DFT results

Crystal	Case	Method	Distance from Br to In (the 4 nearest In) [Å]	Stretching force constant between Br and In (the 4 nearest In) [eV/Å²]
zincblende indium monoarsenide	Br at the As position, q = +2	HSE06	2.98	0.2